## HfSnO4 (space group P2/c)
GGA-PBE results
volume: 14.2 Å³/atom

## NaSmS2 (space group P4/mmm, #123), -0.8% equibiaxial strain in (001)
PET-OMat-S (machine-learned potential) results
volume: 22.7 Å³/atom